* 3C-SiC in F-43m, No. 216, gallium substitutional on silicon (Ga_Si), charge -1, no free-carrier scattering: r2SCAN + T-matrix and Boltzmann transport (remark: this method missed its lab check on dopants that give free carriers; the defect's scattering is probably a little low; may not be converged in the phonon mesh) critical defect concentration for a 10% drop in κ_L at 300 K 4.2e+18 cm⁻³, critical defect concentration for a 50% drop in κ_L at 300 K 1e+20 cm⁻³
* diamond (C), nitrogen on a lattice site (N_C), neutral, 1 unpaired electron: HSE06 (partly with r2SCAN force constants) + T-matrix and Boltzmann transport (remark: the same calculation in r2SCAN missed its lab check; leaves out scattering by the defect's spin or reorientation; from a small supercell, whose images affect the defect strongly) critical defect concentration for a 10% drop in κ_L at 300 K 5.5e+18 cm⁻³, critical defect concentration for a 50% drop in κ_L at 300 K 8.6e+19 cm⁻³
* AlN, boron substitutional on nitrogen (B_N), charge +4, B relaxed off the site, like an interstitial beside a vacancy, no free-carrier scattering, averaged over directions: PBEsol (partly with r2SCAN force constants) + T-matrix and Boltzmann transport (remark: the same calculation in r2SCAN missed its lab check on dopants that give free carriers; the defect's scattering is probably a little low) critical defect concentration for a 10% drop in κ_L at 300 K 2.5e+18 cm⁻³, critical defect concentration for a 50% drop in κ_L at 300 K 3.4e+19 cm⁻³
* zinc-blende BP in F-43m, Al on B's site, neutral: r2SCAN + T-matrix and Boltzmann transport (remark: this method missed its lab check) critical defect concentration for a 10% drop in κ_L at 300 K 4.1e+18 cm⁻³, critical defect concentration for a 50% drop in κ_L at 300 K 9e+19 cm⁻³